Simulation summary

Q: What does r2SCAN+rVV10 shifted to the HSE06 gap give for Rb4PdO2 (space group R-3m)?
A: The ordinary refractive index at 589 nm is 2.15 and the real part of the refractive index for E ∥ c at 589 nm is 2.13.

Q: What does r2SCAN+U shifted to the HSE06 gap give for Cu3TiO4 (space group #10)?
A: The refractive index (589 nm, 52° from c) is 2.69, the refractive index n at 40° from [010] (λ = 589 nm) is 3.07 and the 589 nm refractive index along an indicatrix axis inclined at 50° to a is 3.14.

Task: estimate the r2SCAN+U+rVV10 shifted to the HSE06 gap result for CsCrGe2Br8 (space group #147).
Answer: ordinary refractive index at 589 nm 2.29 and real part of the refractive index for E ∥ c at 589 nm 2.20

Q: What does r2SCAN shifted to the HSE06 gap give for Cs2Rb3AtO6 (space group #12)?
A: The refractive index n_a at 589 nm is 1.84, the refractive index along the b axis at 589 nm is 1.86 and the n(589 nm, E ⊥ ab) is 1.88.